We ran DFT (PBEsol) on the band of the O-H stretch of OH bonded to Zr (the 3rd highest in wavenumber of 3 such; one mode per cell) at the reacting site before the step Zr-O-H* + Hf(NMe2)4 → Zr-O-Hf(NMe2)3* + HNMe2 (earlier: ZrCl4 binds at O-H and loses Cl as HCl, then H2O replaces the grafted group's Cl with OH, releasing HCl (three times)) on (101)-oriented alpha-cristobalite SiO2 with 4.9 Q3 Si-OH surface sites per nm² (cell covering 1.6 square nanometres) (remark: not checked against measurements; rough, from few k-points) and found that its infrared band strength per cell, summed over the two in-plane axes is 57 km/mol.
When the complex formed by substitutional germanium on the aluminum site and substitutional lanthanum on the aluminum site (Ge(Al)–La(Al)) in alpha-alumina (R-3c) (charge +1, atom: O with 3 Al at 1.88 to 2.00 Å and 1 Ge at 1.89 Å, 1.9 Å from the defect) is calculated with r²SCAN ΔSCF (remark: such values missed their lab check), the binding-energy shift of the O 1s photoemission peak from its position in the defect-free material is 0.60 eV, the initial-state O 1s binding-energy shift with respect to the pristine crystal is 0.93 eV and the core-hole screening component of the oxygen 1s XPS chemical shift vs. the defect-free crystal is -0.33 eV.
We ran r²SCAN-D4//ωB97X-D3(BJ) on the reactant complex of the gas-phase protolysis Ta(OH)3Cl2 + H2O → Ta(OH)4Cl + HCl (singlet) (remark: not checked against measurements) and found that its enthalpy relative to the separated reactants at 298 K is -63.0 kJ/mol.
When a parallel GaTe bilayer (GaSe prototype) translating from AbbA BccB to AbbA CaaC stacking (sites labeled bottom to top, uppercase for anions and lowercase for cations) is calculated with r²SCAN+rVV10 (remark: not checked against measurements), the shear domain wall energy (Frenkel-Kontorova model) is 0.721 eV/nm, the tensile DW energy (FK model) is 1.147 eV/nm and the tensile domain wall width (Frenkel-Kontorova model) is 6.92 nm.
When H elimination from adsorbed cyclo[CH2CH2CH2CHCH] to cyclo[CH2CH2CHCHCH]* and H* on the η2-CuAl(001) surface terminated by both Al and Cu (axes b < c < a) is calculated with harmonic transition-state theory on rev-vdW-DF2 (remark: this method missed its lab check on barriers), the log10(k_f/s⁻¹) at 200 °C is 3.1, the log10(k_f/s⁻¹) at 300 °C is 4.9, the log10(k_f/s⁻¹) at 400 °C is 6.1, the log10 of the reverse reaction rate per site in s⁻¹ at unit coverages and 300 °C is 6.5 and the log10 of the reactive sticking probability at 300 °C is -1.7.
We ran B2GP-PLYP-D3(BJ)//ωB97X-D3(BJ) on the gas-phase dissociative electron attachment e⁻ + CrCp(CO)(NO) → Cr(CO)(NO) + Cp⁻ (remark: not checked against measurements) and found that its thermochemical threshold at 0 K is 1.66 eV.
When a parallel bilayer of Bi2SeTe2 in AbCaB AbCaB stacking (sites labeled bottom to top, uppercase for anions and lowercase for cations) is calculated with HSE06 on r²SCAN+rVV10 geometries (remark: not checked against measurements), the calculated band-gap energy is 1.1 eV.
We ran r²SCAN+rVV10 on rev-vdW-DF2 geometries on an ordered monolayer of the alcohol C8H18O (R-OH → RO* + H*, R = octyl, H* on a surface anion) on bare tetragonal SrTiO3(001), TiO2-ended (3.3 × 10¹⁴ molecules/cm², 1 per cell) (remark: not checked against measurements) and found that its SAM formation energy per molecule vs the unfunctionalized surface and gas-phase precursor (negative if exothermic) is -2.16 eV.
We ran r²SCAN on HSE06 geometries on F on N's site next to Mg on Ga's site in wurtzite GaN (P63mc) (charge 0, spin 1/2, about C1 symmetry, nucleus: Ga with 4 N at 1.94 to 1.95 Å, 3.14 Å from the atom with the most spin) (remark: this charge is never the stable one; the isotropic part lacks core polarization; in a test radical the isotropic part was over 25% off the all-electron value) and found that its A_iso(⁶⁹Ga) is 81.8 MHz and its ⁶⁹Ga anisotropic hyperfine parameter b (A∥ = a + 2b) is 3.50 MHz.
When strontium and silicon co-doped zinc blende AlN, 8.33 at.% Sr and 8.33 at.% Si on the cation sublattice (zero external stress, random alloy modelled by one Al40Sr4Si4N48 SQS) is calculated with r²SCAN+rVV10, the V/N_cation is 21.88 Å³.
When Si–O bond cleavage in SiF3-OSi(OH)3 (a cluster model of SiO2) by F⁻ in aqueous solution (2 additional explicit water molecules, 1 M etchant, associative mechanism) is calculated with r²SCAN-D4/SMD//B3LYP-D4 (remark: this method missed its lab check; the change with temperature is unreliable), the log10 k (Eyring, per bond, k in s⁻¹, 80 °C, 1 M etchant) is 6.9.
When a freestanding (011)-oriented ZrO2 thin film 8 cation layers thick, cut from the ferroelectric orthorhombic Pca2_1 phase (polar axis ∥ c, 1×2 cell (76 Å²), F⁻ added on the (+) face and O→F substitution on the (−) face, 1 each per cell) is calculated with r²SCAN+rVV10 (remark: not checked against measurements; includes the effect of the field from its faces' net charge; it may have no barrier to the lower form; only metastable), the ΔE above the lowest-energy configuration found for the same film is 1 meV per cation.
When a single tungsten atom on the (0001) face of zirconium is calculated with DFT (PBEsol) (remark: the same calculation in r2SCAN+rVV10 missed its lab check on barriers; functionals disagree on its spin), the E_d (hopping, easiest direction) is 0.382 eV and the exchange diffusion barrier with a surface atom is 0.321 eV.
We ran PBE0-D3(BJ) on r²SCAN+rVV10 geometries on one Ne atom in GeS2 with an amorphous structure (at one cell's bottleneck, in a ring of 9 Ge and 8 S atoms, centred 2.4 Å from the nearest atom of the undisturbed glass, closest contact Ne to S 2.84 Å) (remark: not checked against measurements; a learned potential made the glass; a lower site may be missing; the top is approximate, as no saddle converged) and found that its diffusion barrier (highest point on the lowest-barrier path through the glass, relative to the lowest-energy site) is 0.40 eV.
We ran a mean-field microkinetic model on optB88-vdW//rev-vdW-DF2 (worse than guessing on published processes) on thermal atomic layer deposition of iridium from [Ir(C2H4)2(acac)] and H2 on the Ir(211) surface (doses: 10 Pa for 2 s then 100 Pa for 10 s, with 5 s purges, acac: acetylacetonate) (remark: this model missed its lab check; every site acts as a step edge in the model; the model has no sink for the precursor's carbon, so any that stays limits growth) and found that its minimum ALD-window substrate temperature (50–400 °C scanned) is 200 °C.
We ran PBEsol on HSE06 geometries on the complex formed by substitutional zinc on the gallium site and a hydrogen interstitial (Zn(Ga)–H(i)) in beta-gallium oxide (C2/m) (charge +1, spin 1/2, on the Ga site with 4 O at a mean 1.84 Å, about C1 symmetry, nucleus: Ga with 4 O at 1.81 to 1.86 Å, 3.3 Å from the atom with the most spin) (remark: the isotropic part lacks core polarization) and found that its A_iso(⁶⁹Ga) is -28.6 MHz and its ⁶⁹Ga anisotropic hyperfine parameter b (A∥ = a + 2b) is 0.77 MHz.